Computed values

film of monoclinic Co2Al9 (001) on cubic Al (100) | r2SCAN+rVV10 | work per unit area to separate the interface into two free surfaces: 3.05 J/m^2 | minimum atom–atom distance between film and substrate: 2.44 Å | work function of the film minus that of the substrate: 0.0511 eV